PBEsol predicts that the (010) AgSrBa$_{2}$ surface (Pnma) (d$_{slab}$ = 16.6 Å) has a density of electronic states g(E) within roughly 0.2 eV on either side of the Fermi level of 1.359 states/eV per atom. SOGGA predicts that neutral hydrogen in an interstitial position in RuW$_{5}$Ta$_{6}$ (Immm) (simulation box of 24 atoms) has a density of electronic states g(E) within roughly 0.4 eV on either side of the Fermi level of 0.501 states/eV per atom.